First-principles data

elementary step MoO2I2* → MoO2I* + I* on Si-covered Mo(110) with 10.7 preadsorbed Si atoms per nm², cell cross-section 1.12 nm^2 by r2SCAN+rVV10//rev-vdW-DF2 (remark: the same calculation in rev-vdW-DF2 missed its lab check on clean surfaces' barriers; no saddle, and the path may rise further; a reactant or product has no intact minimum) → energy of the proposed path's top relative to the gas-phase reactant -3.91 eV